Calculated properties

When tetragonal Ti$_5$Au$_2$Al(100) surface (I4/mmm, #139) (4.0 Å film) is calculated with hybrid DFT (HSE06) (remark: doubtful: it includes the strain energy of another functional's geometry), the surface energy σ is 1.8 J m-2.